formula; system; theory; energy relative to the unstrained cell [meV/atom]; uniaxial stress, positive in tension [GPa]
Mn2Nb Laves phase; uniaxially strained by -1.5% along [11-20], zero transverse strain; MACE-MPA-0 (machine-learned potential); 2.585; -4.301